Calculated properties

titanium in place of indium plus added hydrogen close to where amorphous Al2O3 meets the (001) surface of bixbyite-phase In2O3, 3.7 Å away from interface 1, within the bixbyite In2O3 by HISS (remark: one site in one model; the same calculation in HSE06 missed its lab check) → transition level above valence band of bixbyite In2O3 (+2/+1) 3.08 eV